Calculated properties

rev-vdW-DF2 on r2SCAN+rVV10 geometries predicts that the reaction Al-N + H2 → Al-H + H-N of one molecule with one Al-N bond in Al3O3N (amorphous) (at one 1.92 Å bond picked for a low transition state, with the attacked Al bonded to 1 O and 3 N, and the leaving N to 4 Al at angles of 101°, 106° and 133° to the bond) (remark: barely checked against measurements; a learned potential made the glass; other bonds change too; probably about 0.2 eV too low, to judge by coupled cluster on molecules; the search is unsure in glasses with a metal) has a transition-state energy relative to the gas-phase molecule and pristine glass of 1.52 eV and a reaction barrier measured from the molecule's most stable state beside the bond of 0.79 eV.